Computed values

## tetragonal PbCaTe2 in P4/mmm, No. 123
LDA results
formation energy: -1.01 eV/atom